r2SCAN predicts that the (010) surface of Cd2HgO3 (space group Imm2) (21.7 Å film) has an ionization potential (IP) of 5.8 eV. PBEsol predicts that GaAl4AsSb4(11-20) (space group R3m, no. 160) (slab thickness = 4.3 Å) has an ionization potential (IP) of 5.2 eV. r2SCAN+D3(BJ) gives an isolated sheet of TiS2I2 (space group P-1, no. 2) (number of layers: 1) an ionization potential (IP) of 6.1 eV. LDA predicts that MgZn2WN4(100) (space group I-42m, no. 121) (slab thickness = 11.7 Å) has an ionization potential (IP) of 6.0 eV. r2SCAN+rVV10 gives BaPdO3(11-20) (space group P63mc, no. 186) (slab thickness = 8.5 Å) an ionization potential (IP) of 5.2 eV. HSEsol predicts that an isolated sheet of WMoS4 has an ionization potential (IP) of 6.3 eV. PBEsol gives the (11-20) surface of GaAl3P3As (space group P3m1) (7.8 Å film) an ionization potential (IP) of 5.7 eV. HSE06 predicts that Ag2GeSSe2(100) (space group Cmc21, no. 36) (slab thickness = 6.1 Å) has an ionization potential (IP) of 6.1 eV.